First-principles data

DD-PBE0 on HSE06 geometries run on sapphire (Al2O3), calcium–carbon defect pair (Ca_Al–C_Al), charge -1, spin 1/2, about C1 symmetry, nucleus: Ca with 6 O at 2.06 to 2.37 Å, part of the defect, 3.18 Å from the atom with the most spin (remark: the isotropic part lacks core polarization) finished: ⁴³Ca Fermi-contact hyperfine constant = -1.57 MHz, anisotropic ⁴³Ca hyperfine constant b (A∥ = a + 2b) = -0.36 MHz
HSE06 run on beta-Ga2O3 in #12, zirconium–calcium defect pair (Zr_Ga–Ca_Ga), charge +1, spin 1/2, on the Ga site with 6 O at a mean 2.00 Å and the Ga site with 6 O at a mean 2.00 Å, about C1 symmetry, nucleus: Ca with 6 O at 2.15 to 2.31 Å, part of the defect, 2.29 Å from the atom with the most spin (remark: the isotropic part lacks core polarization) finished: ⁴³Ca Fermi-contact hyperfine constant = 2.35 MHz, anisotropic ⁴³Ca hyperfine constant b (A∥ = a + 2b) = -0.42 MHz
r2SCAN on HSE06 geometries run on monoclinic O2Zr, silicon–calcium defect pair (Si_Zr–Ca_Zr), charge -1, spin 1/2, about C1 symmetry, nucleus: Ca with 7 O at 2.19 to 2.61 Å, part of the defect, 4.69 Å from the atom with the most spin (remark: this charge is never the stable one; the isotropic part lacks core polarization) finished: ⁴³Ca Fermi-contact hyperfine constant = -1.32 MHz, anisotropic ⁴³Ca hyperfine constant b (A∥ = a + 2b) = -0.64 MHz